clean Cu(111), inhibitor layer of ethanethiol (bound by EtSH → C2H5S* + ½ H2), slab cell with a surface area of 1.48 nm²
functional: optB88-vdW//r2SCAN+rVV10
remark: r2SCAN+rVV10 missed its lab check on layers' densities and losses
θ<sub>sat</sub>, until sites run out or further molecules gain over 1.0 eV less than the first: 6.1 molecules per nm²

clean W(110), inhibitor layer of aniline (bound by aniline → C6H6N* + ½ H2), slab cell with a surface area of 1.48 nm²
functional: r2SCAN+rVV10
remark: this method missed its lab check on layers' densities and losses; the full layer's count is a toss-up
θ<sub>sat</sub>, until sites run out or further molecules gain over 2.0 eV less than the first: 2.7 molecules per nm²